Calculated properties

clean InAs(110) surface, O atom (in CH3O; bonded to C, and to In of the surface) of the adsorbed product of the step MeOH → OMe* + H* (MeOH dissociates at a bond to H), at a coverage of 0.64/nm²
functional: PBEsol ΔSCF on r²SCAN+rVV10 geometries
remark: its lab check passed, but had no case like this; the product may have lower forms
O 1s binding energy (referenced to the vacuum level of the adsorbate-free surface, calibrated to one measured line): 534.60 eV

N2 O1 Si2 in #36, Zn interstitial (Zn_i), at the energy minimum of the migration path
functional: PBEsol
remark: not checked against measurements
relaxation volume of the defect with charge +2, electron chemical potential at the VBM: -17.6 Å^3
relaxation volume ΔV_rel of the +2 charge state, Fermi energy at the conduction band edge: 3.2 Å^3

amorphous InGaZnO4 (cooled at 3 K/ps), O atom (neighbours Zn at 1.94 Å (which has 4 O), Zn at 2.03 Å (4 O), Zn at 2.11 Å (4 O), In at 2.13 Å (6 O); 3.46 Å from the defect) at an O vacancy (charge +2; the missing O was bonded to 2 In and 2 Zn; nearest metals Zn at 2.1 Å, In at 2.2 Å, In at 2.3 Å, Zn at 2.5 Å and Ga at 2.7 Å), 1 eV broadening, energy scale calibrated to ZnO's measured peak
functional: r²SCAN with a full core hole
remark: such values missed their lab check; a learned potential made the glass; includes a lasting rearrangement of the glass
O K-edge onset energy (σ = 0.25 Mb): 531.93 eV
centre of gravity of the oxygen K-edge X-ray absorption spectrum over 528–548 eV: 538.40 eV
position of the 1st of 3 absorption peaks at the O K edge: 534.0 eV
energy of the 2nd of 3 peaks in the O K-edge XANES: 536.3 eV
energy of the 3rd of 3 absorption maxima at the oxygen K edge: 543.0 eV

glassy SiO_x at x = 1.5 (Si44O66 structural model), one Ar atom, lowest-energy solute site in one amorphous cell, centred 3.36 Å from the nearest atom of the solute-free host, minimum solute–host separation r(Ar–O) = 3.38 Å
functional: r²SCAN+rVV10
remark: not checked against measurements; the glass is a bond-switching model
solution energy E_sol (gas-phase reference, negative = bound): -0.31 eV
zero-point vibrational energy (ZPVE) correction to the solution energy: 0.01 eV

CoCl2 on Si-terminated CoSi2(111) with 5.4 Co atoms per nm² preadsorbed, slab cell with a surface area of 1.12 nm²
functional: optB88-vdW//rev-vdW-DF2
remark: the same calculation in rev-vdW-DF2 missed its lab check on clean surfaces
adsorption energy E_ads (negative = bound): -3.83 eV
adsorption energy difference from the bare surface (positive if weaker): -0.46 eV

zero-bias MIM junction of FE ZrO2(001) (Pca2_1) with Mo(110) on both sides, 8 cation planes (abrupt, single domain), bcc molybdenum strained to the film, P with respect to cubic fluorite, 1/2 O vacancy and 1/2 N addition per outermost cation at the top interface, P pointing toward the top interface
functional: HSE06 band edges on the r²SCAN+rVV10 line-up
remark: this method missed its lab check
electron injection barrier at the electrode from which the polarization points away: 1.75 eV
Schottky barrier for electrons ΦBn (P toward the contact): 1.02 eV
EF − EV at the interface that the polarisation points away from: 3.83 eV
hole barrier Φh at the interface with positive bound polarization charge: 4.56 eV

the gas-phase dissociative electron attachment e⁻ + GeF(hmds) → Ge(hmds) + F⁻, hmds: bis(trimethylsilyl)amido
functional: B2GP-PLYP-D3(BJ)//ωB97X-D3(BJ)
remark: not checked against measurements
0 K thermochemical limit for the reaction: 2.18 eV

β-Si3N4(0001) (NH2: 6.0 nm⁻², NH: 6.0 nm⁻²), band of the bend of NH bonded to two Si (the 3rd highest in wavenumber of 4 such; one mode per cell) at the reacting site after the step N-H* + SiCl4 → N-SiCl3* + HCl, 1.5 nm² per periodic cell
functional: r²SCAN+rVV10
remark: not checked against measurements; the product may have lower forms
infrared intensity per cell for polarization perpendicular to the surface: 9.9 km/mol

Al3 Pd2 in #164, N at a vacancy of Pd near Pd on Al's site, substituting one 2d Al atom
functional: PBEsol
remark: not checked against measurements
formation energy relative to that of interstitial N next to a vacancy of Al, vacancy on the 2d Al site, in a hole beside the vacant site: -0.76 eV

amorphous In-Ga oxide (In:Ga = 2:1), 12 O atoms (those within 4 Å of the defect) at an O vacancy (charge +2; the missing O was bonded to 2 In and 1 Ga; nearest metals Ga at 2.0 Å, In at 2.0 Å, In at 2.5 Å, In at 3.4 Å and In at 3.4 Å)
functional: r2SCAN
remark: not checked against measurements; a learned potential made the glass; without the cell's charged background, about 0.2 eV higher per unit of positive charge
average defect-induced change in the initial-state O 1s binding energy of the same atoms: 0.33 eV

Ge(110) slab with H atoms on the remaining surface sites, band of the Ge-H stretch of GeH bonded to three Ge (3 modes per cell) at the reacting site after the step BH3(g) → BH2* + H* (at two bonded surface atoms (bare Ge and bare Ge)), 1.4 nm² per periodic cell
functional: r²SCAN+rVV10
remark: the product may have lower forms
avg. bond length (stretching bonds): 1.542 Å
Cartesian harmonic force constant k coupling the two atoms along their bond: 14.9 eV/Å²

gaseous InEt2, name: diethylindium
functional: G0W0@ωB97X-D3(BJ)//ωB97X-D3(BJ)
remark: not checked against measurements
vertical ionization energy from occupied level 1 (counted from the HOMO, degenerate levels as one): 6.8 eV
vertical ionization energy from occupied level 2 (counted from the HOMO, degenerate levels as one): 8.3 eV
vertical ionization energy from occupied level 3 (counted from the HOMO, degenerate levels as one): 8.9 eV
vertical ionization energy from occupied level 4 (counted from the HOMO, degenerate levels as one): 11.3 eV
vertical ionization energy from occupied level 5 (counted from the HOMO, degenerate levels as one): 11.9 eV
vertical ionization energy from occupied level 6 (counted from the HOMO, degenerate levels as one): 12.3 eV